DFT results

crystal, case, method, remark, surface energy γ (mean of both faces) [J/m2], E − E(bulk monoclinic P21/c) [meV per cation], absolute vacuum-level difference between the two surfaces [eV]
unsupported (-111) nanosheet comprising 5 cationic layers of m-Hf0.5Zr0.5O2 (P21/c), "alternating Hf and Zr planes, 2×1 supercell, clean surfaces", r2SCAN+rVV10, not checked against measurements, 1.43, 392.3, 0.00